First-principles data

According to HSE06, Cu3Ta (space group P-6m2) has an elastic stiffness c13 of 88.14 GPa, an elastic stiffness c33 of 210.3 GPa, an elastic stiffness c44 of 43.97 GPa, a ν_VRH of 0.361, a v_L (polycrystal) of 4.114 km s⁻¹ and an aggregate shear-wave velocity V_S of 1.921 km s⁻¹. According to HSE06+D3(BJ), C32H26P2O4 (space group P-1) (remark: without LO-TO splitting) has an ω_max(Γ) of 3264 cm-1. According to SevenNet-l3i5 (machine-learned potential), CaSrNaKI6 (space group R3) (-2% [11-20] uniaxial strain) has a V/N of 44.9 Å³ per atom. At the PBEsol level, tetragonal TiPbO3 (space group P4mm) (remark: doubtful: it relaxed to a cell whose proportions differ from the given one's by over 8%) shows a calculated energy gap of 1.70 eV. According to PET-OMat-S (machine-learned potential), BiZnBaSb (space group I4/mmm) has an elastic stiffness c44 of 19.68 GPa, a ν_VRH of 0.244, a v_L (polycrystal) of 2.961 km s⁻¹, an aggregate shear-wave velocity V_S of 1.724 km s⁻¹ and a Debye temperature (elastic) of 179.2 K. According to SCAN+rVV10, AuV8 (space group I4/mmm) has a near-Fermi-level density of states (DOS, window half-width ≈ 0.2 eV) of 0.952 states/eV per atom. At the PBEsol level, Ta2Pt9Ni (space group P4/mmm) shows an elastic stiffness c13 of 229.3 GPa, an elastic stiffness c33 of 374.2 GPa, an elastic stiffness c44 of 139.2 GPa, a maximum local spin moment of 0.488 μB, a ν_VRH of 0.327 and a v_L (polycrystal) of 4.562 km s⁻¹. According to PET-OMat-S (machine-learned potential), Zr2BN (space group Cmcm) has a K_0 of 196 GPa. According to PBEsol, Ni2AuCuCo (space group P4mm) has a near-Fermi-level density of states (DOS, window half-width ≈ 0.2 eV) of 0.995 states/eV per atom, a spin polarization near the Fermi level of -56.19 % and a maximum local spin moment of 1.791 μB. At the HSE06 level, Y2Si2O7 (space group Fd-3m) (+0.5% [110] uniaxial strain) shows a calculated minimum direct band gap of 6.780 eV. According to PBEsol+DMFT, FeCo4In5 (space group P4/mmm) (+0.8% uniaxial strain along [110]) has a calculated energy gap of 0.00 eV. At the TM level, PdTe5 (space group C2/m) shows a formation energy of -0.13 eV/atom. At the LDA level, C6H5BrN2 (space group P-1) (at 1 GPa) shows a calculated minimum direct band gap of 1.887 eV. At the LDA level, Al5GaP5As (space group P3m1) shows a hole effective mass m_h* harmonically averaged over directions of 0.355 m_e. According to vdW-DF3-opt1, Al5N2P2Sb (space group I-4m2) (remark: doubtful: it includes the strain energy of another functional's geometry) has a formation energy of -0.60 eV/atom. According to HSE06, Au3SrBaGe4As (space group Pmm2) has a near-Fermi-level density of states (DOS, window half-width ≈ 0.2 eV) of 0.308 states/eV per atom. According to PBEsol, PtSrSb (space group P6_3/mmc) has a crystal density of 8.513 g/cc, an average distance from each atom to its closest neighbor of 2.877 Å, an a of 4.497 Å, a c-axis lattice parameter of 9.009 Å and a ⟨d_NN⟩ (Pt site, 3-fold coordination) of 2.596 Å. According to HSE06, Ni4PdCo2 (space group I4mm) has a magnetization M of 1.06 μ_B/atom. According to GAM, MgCd2ZnSe4 (space group P-42m) has an elastic stiffness c13 of 33.59 GPa, an elastic stiffness c33 of 55.60 GPa, an elastic stiffness c44 of 24.64 GPa, a ν_VRH of 0.309, a v_L (polycrystal) of 3.774 km s⁻¹ and an aggregate shear-wave velocity V_S of 1.983 km s⁻¹. At the LAK level, ordered Hg0.2Mg0.8O (space group I4/mmm) (remark: doubtful: it includes the strain energy of another functional's geometry) shows a formation energy of -2.27 eV/atom. At the PBEsol level, TiAl2 (space group Pmmn) (-1.5% biaxial strain in the (001) plane) shows a calculated energy gap of 0.00 eV. At the SevenNet-0 (machine-learned potential) level, Rh3Zn2In (space group P4/mmm) (remark: without LO-TO splitting) shows an ω_max(Γ) of 193 cm-1. As measured, GeO2 (amorphous) has a Poisson's ratio of 0.192. According to r2SCAN, α-cristobalite GeO2 (remark: doubtful: two programs disagree under PBEsol) has a ν_VRH of 0.056. According to r2SCAN, WNb3Si2C6 (space group P3m1) has an a of 3.235 Å, a c-axis lattice parameter of 16.82 Å, a crystal density of 6.432 g/cc and an average distance from each atom to its closest neighbor of 1.986 Å.